compound, space group, case, functional, remark, result
alpha-quartz SiO2, P3221, "As on Si's site next to Ga on Si's site, charge +1, spin 1/2, about C1 symmetry, nucleus: Si with 4 O at 1.59 to 1.70 Å, 1.7 Å from the atom with the most spin", HSE06, "HSE06, which gave the structure, may spread the hole too far", net unpaired spin inside the atomic Voronoi polyhedron -0.013 electrons; PAW-sphere s spin population of the atom -0.004 electrons; l = 1 component of the spin population in the atom's PAW sphere -0.010 electrons; d-orbital spin population in the atom's PAW sphere -0.004 electrons
ZrHfO4, Pc, "C-C pair (C_O–C_O), polar orthorhombic phase, Hf and Zr in alternate (001) planes, charge -1, spin 1/2, on the O site with 2 Hf and 2 Zr at a mean 2.19 Å and the O site with 2 Hf and 2 Zr at a mean 2.19 Å, about C1 symmetry, nucleus: Zr with 6 O at 2.04 to 2.76 Å and 2 C at 2.17 to 2.21 Å, 2.21 Å from the atom with the most spin", DD-PBE0 on HSE06 geometries, this charge is never the stable one, net unpaired spin inside the atomic Voronoi polyhedron 0.013 electrons
diamond cubic Si, Fd-3m, "Sn on Si's site next to interstitial Cu, charge 0, spin 1/2, about C2v symmetry, nucleus: Cu with 9 Si at 2.44 to 2.79 Å and 1 Sn at 2.77 Å, part of the defect and with the most spin", DD-PBE0 on HSE06 geometries, probably depends on the cell's size, net unpaired spin inside the atomic Voronoi polyhedron 0.099 electrons
4H-SiC, -, "vanadium incorporated on the Si sublattice paired with As incorporated on the Si sublattice, 4H polytype, charge +1, spin 1/2, on the hexagonal site of Si and the quasi-cubic site of Si, about Cs symmetry, nucleus: Si with 4 C at 1.87 to 1.89 Å, 3.11 Å from the atom with the most spin, mean of 2 alike", r²SCAN on HSE06 geometries, -, net unpaired spin inside the atomic Voronoi polyhedron 0.005 electrons
monoclinic ZrO2, -, "Nb-La pair (Nb_Zr–La_Zr), charge -1, spin 1/2, about C1 symmetry, nucleus: Nb with 7 O at 1.98 to 2.29 Å, part of the defect and with the most spin", HSE06, -, net unpaired spin inside the atomic Voronoi polyhedron 0.752 electrons; PAW-sphere s spin population of the atom 0.005 electrons; l = 1 component of the spin population in the atom's PAW sphere 0.006 electrons; d-orbital spin population in the atom's PAW sphere 0.735 electrons
baddeleyite-type HfO2, -, "H-Y pair (H_i–Y_Hf), charge -1, spin 1/2, about C1 symmetry, nucleus: Hf with 7 O at 2.12 to 2.24 Å and 1 H at 2.33 Å, with the most spin", PBEsol on HSE06 geometries, this charge is never the stable one, net unpaired spin inside the atomic Voronoi polyhedron 0.243 electrons
zinc-blende GaP, F-43m, "N on P's site next to a vacancy of P, charge 0, spin 1/2, about C1 symmetry, nucleus: Ga with 3 P at 2.38 to 2.48 Å, 3.94 Å from the atom with the most spin", r²SCAN on HSE06 geometries, this charge is never the stable one, net unpaired spin inside the atomic Voronoi polyhedron 0.079 electrons
GaAs, -, "N-Ga pair (N_As–Ga_As), charge -1, spin 1/2, about C1 symmetry, nucleus: Ga with 4 Ga at 2.38 to 2.50 Å, part of the defect and with the most spin", DD-PBE0 on HSE06 geometries, -, net unpaired spin inside the atomic Voronoi polyhedron 0.220 electrons